DFT results

We ran LDA on InAlB2P4 [Pmm2] (at 10 GPa) and found that its lowest optical phonon at the zone centre (negative if imaginary) is 74.44 cm⁻¹. We ran TM on tetragonal CsNaO [P4/nmm] (remark: doubtful: it relaxed to a cell whose proportions differ from the given one's by over 8%) and found that its volume is 21 Å³ per atom.